DFT results

Q: What does DFT-r2SCAN give for MoAu3 (Pmmn, orthorhombic)?
A: The net magnetization is 0.42 Bohr magnetons per atom.

Task: estimate the DFT (LDA) result for CrCoFe6 (I4/mmm, tetragonal) (remark: doubtful).
Answer: net magnetization 1.60 Bohr magnetons per atom

Task: estimate the HISS result for LaFeC2 (Cc, monoclinic).
Answer: net magnetization 0.38 Bohr magnetons per atom

Task: estimate the DFT-HSE06 result for Fe2CoB2 (P4/mbm, tetragonal).
Answer: net magnetization 1.33 Bohr magnetons per atom

Q: What does HSE12 give for CaCdMn8As4 (P2/m)?
A: The net magnetization is 2.42 Bohr magnetons per atom.

Q: What does HSE06+D3(BJ) give for GeTiSe3 (R-3, rhombohedral) (remark: doubtful: a missing or small moment may come from starting with too little spin, or none)?
A: The net magnetization is 0.00 Bohr magnetons per atom.

Q: What does sX-LDA give for PrAlH6 (R-3m, rhombohedral)?
A: The net magnetization is 0.25 Bohr magnetons per atom.

Q: What does DFT-HSE06 give for Co7LiCu4 (Pmm2)?
A: The net magnetization is 1.08 Bohr magnetons per atom.